DFT results

monoclinic RbO3 (space group P21, No. 4)
functional: r2SCAN shifted to the HSE06 gap
principal refractive index at 589 nm (axis inclined 49° to c): 1.46
b-axis refractive index at 589 nm: 1.58
RI at 589 nm (vibration direction 39° from a): 1.81

Ca6Bi2P (space group P21/c)
functional: r2SCAN+rVV10
DOS at EF: 0.13 per eV per atom